Computed values

When AlB2-type NbB2 (P6/mmm) (+1% uniaxial strain along [11-20]) is calculated with PET-MAD-S 1.6 (machine-learned potential), the E(ε) − E(0) is 1.009 meV per atom and the uniaxial tensile stress (negative in compression) is 3.519 GPa. We ran MEAM (force field) on Al (Fm-3m) (+1% uniaxial strain along [110]) and found that its E(ε) − E(0) is 0.397 meV per atom and its uniaxial tensile stress (negative in compression) is 0.755 GPa. We ran LDA on orthorhombic silicon(IV) sulfide (Ibam, orthorhombic) (biaxially strained by +2.4% in the (100) plane) and found that its E(ε) − E(0) is 6.531 meV per atom and its mean in-plane stress σ∥ (positive = tensile) is 1.888 GPa. When B3 aluminium arsenide ((111) biaxial strain, ε∥ = +1.6%, ε⊥ = 0) is calculated with GFN1-xTB (tight binding), the E(ε) − E(0) is 5.012 meV per atom and the mean in-plane stress σ∥ (positive = tensile) is 2.273 GPa. We ran MACE-MPA-0 (machine-learned potential) on GaBAs2 (P-4m2, tetragonal) (biaxially strained by +1.2% in the (001) plane) and found that its E(ε) − E(0) is 1.874 meV per atom and its mean in-plane stress σ∥ (positive = tensile) is 1.349 GPa. When rutile-type osmium(IV) oxide ((110) biaxial strain, ε∥ = -4.5%, ε⊥ = 0) is calculated with PET-OMat-S (machine-learned potential), the E(ε) − E(0) is 121.3 meV per atom and the mean in-plane stress σ∥ (positive = tensile) is -44.26 GPa. When ScAlN2 (P4/nmm, tetragonal) (biaxially strained by +1.6% in the (001) plane) is calculated with RPBE, the E(ε) − E(0) is 5.153 meV per atom and the mean in-plane stress σ∥ (positive = tensile) is 4.977 GPa. When KZnSb (P-6m2, hexagonal) (biaxially strained by +1.5% in the (0001) plane) is calculated with PET-MAD-S 1.6 (machine-learned potential), the E(ε) − E(0) is 4.523 meV per atom and the mean in-plane stress σ∥ (positive = tensile) is 1.497 GPa. We ran GFN1-xTB (tight binding) on zinc blende gallium monoarsenide (biaxially strained by +1.5% in the (001) plane) and found that its E(ε) − E(0) is 2.688 meV per atom and its mean in-plane stress σ∥ (positive = tensile) is 1.167 GPa. We ran PBE on cubic cadmium monosulfide (F-43m, cubic) ((001) biaxial strain, ε∥ = +4.5%, ε⊥ = 0) and found that its E(ε) − E(0) is 33.57 meV per atom and its mean in-plane stress σ∥ (positive = tensile) is 4.248 GPa. We ran PBEsol on ScInN2 (P-4m2, tetragonal) ((001) biaxial strain, ε∥ = +2%, ε⊥ = 0) and found that its E(ε) − E(0) is 10.33 meV per atom and its mean in-plane stress σ∥ (positive = tensile) is 5.688 GPa. When B2 rhodium aluminide (Pm-3m, cubic) (-0.5% uniaxial strain parallel to [111]) is calculated with PET-OMAD-S (machine-learned potential), the E(ε) − E(0) is 0.297 meV per atom and the uniaxial tensile stress (negative in compression) is -1.455 GPa.